Simulation summary

r2SCAN run on LaZnAl2Si (No. 107) finished: transition temperature Tc calculated with μ* set to 0.10 = 3.0 K, transition temperature Tc calculated with μ* set to 0.16 = 1.0 K
r2SCAN+U run on MgZnNiF6 (No. 163) finished: square root of the c-axis mean-square displacement (MSD) of F at 298 K = 0.095 Å, root-mean-square displacement of fluorine perpendicular to the c axis at 298 K = 0.090 Å
r2SCAN + spin-orbit coupling run on La2Te4O11 (C2/c), holes finished: Seebeck coefficient S at T = 300 K and doping concentration 1e+18 cm⁻³ = 577 μV/K, Seebeck coefficient S at T = 300 K and doping concentration 1e+19 cm⁻³ = 379 μV/K, Seebeck coefficient S at T = 300 K and doping concentration 1e+20 cm⁻³ = 188 μV/K, Seebeck coefficient S at T = 300 K and doping concentration 1e+21 cm⁻³ = 41 μV/K
HSE06 + spin-orbit coupling run on C2H5LiS (No. 14), holes finished: Seebeck coefficient S at T = 900 K and doping concentration 1e+18 cm⁻³ = 793 μV/K, Seebeck coefficient S at T = 900 K and doping concentration 1e+19 cm⁻³ = 595 μV/K, Seebeck coefficient S at T = 900 K and doping concentration 1e+20 cm⁻³ = 396 μV/K, Seebeck coefficient S at T = 900 K and doping concentration 1e+21 cm⁻³ = 192 μV/K
HSE06 + spin-orbit coupling run on InAlSe2 (C2/c) finished: Seebeck coefficient α (undoped, direction of maximum σ, T = 300 K) = -698 μV/K, Seebeck coefficient α (undoped, direction of maximum σ, T = 600 K) = -406 μV/K, Seebeck coefficient α (undoped, direction of maximum σ, T = 900 K) = -315 μV/K, Seebeck coefficient S of the undoped material at 300 K along the axis of second-highest conductivity = 165 μV/K, Seebeck coefficient S of the undoped material at 600 K along the axis of second-highest conductivity = 135 μV/K, Seebeck coefficient S of the undoped material at 900 K along the axis of second-highest conductivity = 125 μV/K
HSE06 + spin-orbit coupling run on CsSnF3 (No. 62), holes finished: Seebeck coefficient S at T = 300 K and doping concentration 1e+18 cm⁻³ = 642 μV/K, Seebeck coefficient S at T = 300 K and doping concentration 1e+19 cm⁻³ = 444 μV/K, Seebeck coefficient S at T = 300 K and doping concentration 1e+20 cm⁻³ = 250 μV/K, Seebeck coefficient S at T = 300 K and doping concentration 1e+21 cm⁻³ = 87 μV/K
r2SCAN run on Pt2AlCrO8 (No. 71) finished: mean on-site force constant Φii of Pt = 767 N/m, mean on-site force constant Φii of Al = 239 N/m, mean on-site force constant Φii of Cr = 341 N/m, mean on-site force constant Φii of O = 280 N/m
r2SCAN+U run on CuNi2IrO6 (No. 146) finished: copper phonon band centre = 203 cm⁻¹, nickel phonon band centre = 239 cm⁻¹, iridium phonon band centre = 195 cm⁻¹, oxygen phonon band centre = 443 cm⁻¹